First-principles data

Zn3Al2Se6 (C2) by r2SCAN+rVV10 => B$_0$ 54 GPa
Na$_2$CdTe$_2$ (Ibam) by r2SCAN meta-GGA => B$_0$ 20 GPa
TaMnPt$_6$ (P4/mmm) by r2SCAN meta-GGA => B$_0$ 249 GPa
V$_3$Ni (Pm$\bar{3}$n) by r2SCAN meta-GGA => B$_0$ 203 GPa
Cd2GeSiAs4 (I-4) by r2SCAN meta-GGA => B$_0$ 65 GPa
SrPtSi$_2$ (Cmcm) by r2SCAN+rVV10 => B$_0$ 102 GPa
NiZnGa (P4/nmm) by r2SCAN+rVV10 => B$_0$ 143 GPa
LaAuTl$_2$ (Cmcm) by r2SCAN+rVV10 => B$_0$ 71 GPa
K$_4$(CO$_3$)$_2$·3H$_2$O (C2/c) by r2SCAN meta-GGA => B$_0$ 34 GPa
Cr5Al8 (R3m) by r2SCAN meta-GGA => B$_0$ 92 GPa
TaMn3Ni12 (Im-3m) by r2SCAN meta-GGA => B$_0$ 194 GPa
CrPt$_8$ (I4/mmm) by r2SCAN meta-GGA => B$_0$ 258 GPa
DyRhBi (P$\bar{6}$2m) by r2SCAN meta-GGA => B$_0$ 108 GPa
Cu$_2$ZrSn (Fm$\bar{3}$m) by r2SCAN meta-GGA => B$_0$ 129 GPa
Cu3TaS4 (I-42m) by r2SCAN meta-GGA => B$_0$ 85 GPa
InSn$_3$Te$_4$ (P4/mmm) by r2SCAN+rVV10 => B$_0$ 47 GPa